Simulation summary

- Ta2Mn2SiP [Pmc21], (102) surface: r2SCAN+rVV10 surface formation energy 2.42 J/m²
- LiSrLa3ZnSb2O12 [R3, rhombohedral]: DFT-HSE06 calculated minimum direct energy gap 5.21 eV, calculated fundamental gap including spin–orbit effects 5.10 eV
- CaGe(BO3)2 (01-18) [R-3c, rhombohedral]: DFT-r2SCAN E_ads(H2O) on a metal or metalloid ion -0.94 eV, E_ads(NH3) on a metal or metalloid ion -1.25 eV, ΔΔE_ads(H2O − NH3) at a metal/metalloid ion site 0.31 eV
- Cu7Mn4InGe4Se16 [P1, triclinic]: DFT-HSE06 average volume per atom 23.7 A^3/atom
- Pt11Ge6 [C222, orthorhombic]: DFT-r2SCAN net magnetization 0.00 μB per atom
- In2Ga4SeS5 [Cc, monoclinic]: DFT-HSE06 calculated band gap 2.21 eV
- Zr2N (001) [I41/amd, tetragonal]: r2SCAN+rVV10 vacuum work function 3.34 eV
- Re5Pd2 [R-3m, rhombohedral]: DFT-r2SCAN ρ 18.43 g cm⁻³, cohesive energy of the solid 6.56 eV/atom, density of states at the Fermi energy 0.861 per eV per atom